Formula  Space group  Case  Theory  Volume per atom [Å^3/atom]
TiHfLaLiO₆  F4̄3m  at 5 gigapascals  r2SCAN meta-GGA  12.2
Mo₃W₂Nb  Cmm2  biaxial ε_∥ = +1.5%, (010) plane  r2SCAN meta-GGA  16.4
Pb₅Sn₆Si  P1  -  DFT (PBE)  38.1
Sr3ZrTi2O9  P-3m1  -  rigid-ion Morse (force field)  12.8